Simulation summary

Rh₆BaSb₄ (P6̄m2, no. 187) by r2SCAN -> elastic tensor component C11 217 GPa, elastic tensor component C12 113 GPa, elastic tensor component C13 116 GPa, elastic tensor component C33 213 GPa, elastic tensor component C44 57.6 GPa
MnNi₂Se₄ (C2/m, no. 12) by r2SCAN -> elastic tensor component C44 35.2 GPa, elastic tensor component C55 28.6 GPa, elastic tensor component C66 23.9 GPa, elastic tensor component C15 -5.7 GPa, elastic tensor component C25 -1.2 GPa, elastic tensor component C35 -6.0 GPa